Simulation summary

polar orthorhombic (Pca21) ZrO2 with Ca on 3.12% of the cation sites and compensating vacancies on 1.56% of the O sites, (001) film at -1% biaxial strain, one quasi-random Zr31CaO63 cell
functional: r²SCAN+rVV10
average Z*<sub>Born</sub>(Ca): 2.56 e
average Z*<sub>Born</sub>(Zr): 5.35 e
average Z*<sub>Born</sub>(O): -2.67 e

tetragonal P42/nmc Hf<sub>0.5</sub>Zr<sub>0.5</sub>O<sub>2</sub> with Ca substituting 3.12% of the cation sites and charge-compensating vacancies on 1.56% of the O sites, epitaxially strained to the (111) plane of the polar phase at -1% biaxial strain, in its own lowest-energy orientation, single Zr<sub>16</sub>Hf<sub>15</sub>CaO<sub>63</sub> SQS
functional: r²SCAN+rVV10
remark: the tetragonal cell is distorted, and is tetragonal only on average
average Z*<sub>Born</sub>(Ca): 2.53 e
average Z*<sub>Born</sub>(Hf): 5.22 e
average Z*<sub>Born</sub>(Zr): 5.37 e
average Z*<sub>Born</sub>(O): -2.65 e

P21/c HfO<sub>2</sub> with 3.12% of the cations replaced by Ca, charge-balanced by O vacancies at 1.56% site concentration, epitaxially strained to the (001) plane of the polar phase at +3% biaxial strain, in its own lowest-energy orientation, single Hf<sub>31</sub>CaO<sub>63</sub> SQS
functional: r²SCAN+rVV10
average Z*<sub>Born</sub>(Ca): 2.53 e
average Z*<sub>Born</sub>(Hf): 5.10 e
average Z*<sub>Born</sub>(O): -2.55 e